Simulation summary

Formula  System  Theory  Remark  ¹¹⁵In Fermi contact hyperfine coupling [MHz]  Principal value of A(¹¹⁵In) with the smallest magnitude [MHz]  Second-strongest principal hyperfine coupling to the indium-115 nucleus [MHz]  Largest-magnitude principal value of the ¹¹⁵In hyperfine tensor [MHz]
amorphous indium zinc oxide with an atomic In:Zn ratio of 1:3  In atom (neighbours O at 2.11, 2.15, 2.16, 2.16 and 2.26 Å; nearest metal Zn at 3.06 Å; 4.22 Å from the defect) at interstitial H (charge 0; as H on metal; nearest metals Zn at 1.8 Å, Zn at 1.8 Å, Zn at 2.4 Å, Zn at 3.0 Å and Zn at 3.1 Å)  LAK on r²SCAN geometries  a learned potential made the glass; the structure isn't a minimum in HSE06; the isotropic part lacks core polarization; this form is never the stable one in HSE06  -47.6  -44.7  -48.8  -49.3